Computed values

Q: What does MGGAC give for a neutral Ta-on-Zr antisite (Ta<sub>Zr</sub>) in ZrTaS<sub>2</sub>Te<sub>2</sub> [P3m1] (periodic cell with 24 atoms)?
A: The DOS near E<sub>F</sub> (about ±0.4 eV) is 0.508 states/eV per atom.

Task: estimate the PBEsol result for a neutral Rh vacancy (V<sub>Rh</sub>) in RhPd<sub>2</sub>Cu<sub>9</sub> [P4/mmm] (periodic cell with 48 atoms).
Answer: DOS near E<sub>F</sub> (about ±0.4 eV) 0.536 states/eV per atom

Task: estimate the r²SCAN result for a Pt dopant on a Ni site (Pt<sub>Ni</sub>) (site 1 of 2) in trilayer nickelate La438 (1/6 substitution).
Answer: DOS near E<sub>F</sub> (about ±0.4 eV) 0.089 states/eV per atom, total spin magnetic moment of the cell 3.996 μ_B and maximum local spin moment 0.937 μ_B

Q: What does HSE06 give for Ta<sub>9</sub>Zn<sub>2</sub>Pd<sub>25</sub> [Immm] (intermediate pair configuration)?
A: The DOS near E<sub>F</sub> (about ±0.4 eV) is 0.290 states/eV per atom.

Q: What does r²SCAN give for Ir<sub>3</sub>Ni [P4/mmm]?
A: The DOS near E<sub>F</sub> (about ±0.4 eV) is 1.042 states/eV per atom.

Task: estimate the HSE06 result for a Cr dopant on a Fe site (Cr<sub>Fe</sub>) in CaMnFeSi<sub>2</sub> [I-4m2] (1/5 substitution) (remark: doubtful: the cells may be in different spin or electronic states, so their differences needn't come from the stated change).
Answer: DOS near E<sub>F</sub> (about ±0.4 eV) 0.315 states/eV per atom, spin polarisation of the electronic states near the Fermi level 21.82 %, total spin magnetic moment of the cell 31.71 μ_B and maximum local spin moment 3.659 μ_B

Task: estimate the SG4 result for a neutral Au-on-Ag antisite (Au<sub>Ag</sub>) (site 3 of 7) in Au<sub>3</sub>Ag<sub>7</sub>In<sub>2</sub> [P3m1] (periodic cell with 48 atoms).
Answer: DOS near E<sub>F</sub> (about ±0.4 eV) 0.327 states/eV per atom

Task: estimate the SG4 result for a neutral N vacancy (V<sub>N</sub>) in HfZr<sub>2</sub>N [Immm] (periodic cell with 36 atoms).
Answer: DOS near E<sub>F</sub> (about ±0.4 eV) 0.699 states/eV per atom

Q: What does LDA give for a neutral Ca vacancy (V<sub>Ca</sub>) (14-fold site) in Ca<sub>5</sub>InGa<sub>2</sub> [Fmmm] (periodic cell with 32 atoms)?
A: The DOS near E<sub>F</sub> (about ±0.4 eV) is 0.841 states/eV per atom.

Q: What does HSE06+D3(BJ) give for an O dopant on a Se site (O<sub>Se</sub>) in 2H-niobium diselenide (1/16 substitution) (remark: doubtful: the cells may differ in a second way, such as a distortion that only some of them made, so their differences needn't come from the stated change)?
A: The DOS near E<sub>F</sub> (about ±0.4 eV) is 0.500 states/eV per atom.

Q: What does HSE06 give for neutral interstitial N (N<sub>i</sub>) in Sc<sub>2</sub>TiZnN [P4/mmm] (periodic cell with 30 atoms)?
A: The DOS near E<sub>F</sub> (about ±0.4 eV) is 0.324 states/eV per atom.

Q: What does PBEsol give for a neutral Ta vacancy (V<sub>Ta</sub>) (site 2 of 2) in Ta<sub>4</sub>WMo<sub>5</sub> [P4/mmm] (periodic cell with 40 atoms)?
A: The DOS near E<sub>F</sub> (about ±0.4 eV) is 0.671 states/eV per atom.

Task: estimate the TM result for a neutral La-on-Ta antisite (La<sub>Ta</sub>) in LaTa<sub>2</sub>Ir<sub>2</sub> [I4/mmm] (periodic cell with 25 atoms).
Answer: DOS near E<sub>F</sub> (about ±0.4 eV) 0.599 states/eV per atom

Q: What does PBEsol give for Mg<sub>2</sub>NiAg [Fm-3m]?
A: The DOS near E<sub>F</sub> (about ±0.4 eV) is 0.421 states/eV per atom.

Q: What does PBEsol give for a Re dopant on a Sc site (Re<sub>Sc</sub>) in rock-salt scandium monoselenide (6.25% Re-doped)?
A: The DOS near E<sub>F</sub> (about ±0.4 eV) is 0.558 states/eV per atom.

Task: estimate the TM result for HfTi<sub>3</sub>Mo<sub>2</sub>C<sub>4</sub>N<sub>2</sub> [C2].
Answer: DOS near E<sub>F</sub> (about ±0.4 eV) 0.366 states/eV per atom

Task: estimate the HSEsol result for Ca2Cu2AsSb [P-6m2] (remark: doubtful: the average over energy may be far from the value at the Fermi level itself, and can even change the other way).
Answer: DOS near E<sub>F</sub> (about ±0.4 eV) 0.096 states/eV per atom

Task: estimate the r²SCAN result for AcIrCoO<sub>6</sub> [P312] (remark: doubtful: the average over energy may be far from the value at the Fermi level itself, and can even change the other way).
Answer: DOS near E<sub>F</sub> (about ±0.4 eV) 0.359 states/eV per atom

Task: estimate the PBEsol result for a neutral Si vacancy (Vac<sub>Si</sub>) in V<sub>2</sub>MoSi [Ama2] (periodic cell with 32 atoms).
Answer: DOS near E<sub>F</sub> (about ±0.4 eV) 0.959 states/eV per atom

Task: estimate the PBEsol result for a neutral H interstitial in MnPd7 [Fm-3m] (32-atom cell) (remark: not the ground state).
Answer: DOS near E<sub>F</sub> (about ±0.4 eV) 1.183 states/eV per atom, spin polarisation of the electronic states near the Fermi level -1.63 %, total spin magnetic moment of the cell 23.81 μ_B and maximum local spin moment 4.081 μ_B

Q: What does LDA give for Co<sub>7</sub>Al<sub>11</sub>Ge [P1] (intermediate pair configuration)?
A: The DOS near E<sub>F</sub> (about ±0.4 eV) is 0.542 states/eV per atom.

Task: estimate the LDA result for Zr<sub>3</sub>TiN<sub>4</sub> [I4/mmm].
Answer: DOS near E<sub>F</sub> (about ±0.4 eV) 0.399 states/eV per atom

Q: What does SCAN give for PtPdV<sub>6</sub>Ge<sub>4</sub> [Pm]?
A: The DOS near E<sub>F</sub> (about ±0.4 eV) is 0.666 states/eV per atom.

Q: What does optB88-vdW give for TiIr<sub>3</sub>O<sub>8</sub> [R-3]?
A: The DOS near E<sub>F</sub> (about ±0.4 eV) is 0.462 states/eV per atom.